First-principles data

crystal; space group; case; method; result
ZrHf3Si4; Pm; -; LDA (VWN); theoretical band gap 0.00 eV
WMo2S6; -; sheet; GGA-PBE; electron affinity (EA) 4.13 eV